Crystal	Case	Functional	Remark	Result
LaAlO3 perovskite	single-domain C2/c film, (110) orientation, biaxial strain of +2%, a ≤ b in pseudocubic notation, fixed cell at 0 K	r2SCAN+rVV10 with PBEsol's Born charges and ε∞	not checked against measurements	mean static permittivity 28.9; static permittivity normal to the film 26.0; static permittivity along a 27.5; static permittivity along b 27.5; static permittivity along c 31.7
germanium (Ge)	diffusion of interstitial As, path: the lowest for long-range travel, charge +1	HSE06	a rival form or path lies close; the same calculation in r2SCAN missed its lab check	lowest principal value of the saddle's elastic dipole less the ground state's orientation average (positive if it expands the crystal) -9.9 eV; middle principal value of the saddle's elastic dipole less the ground state's orientation average (positive if it expands the crystal) -1.0 eV; highest principal value of the saddle's elastic dipole less the ground state's orientation average (positive if it expands the crystal) 7.1 eV